Simulation summary

ordered Sn2.5Ge2.5H2, nanosheet, outermost H replaced by F / DFT (PBE) / mean nearest-neighbour distance: 2.212 Å / thickness between the outermost atoms: 11.72 Å / substituent–host nearest-neighbor distance in the film: 1.775 Å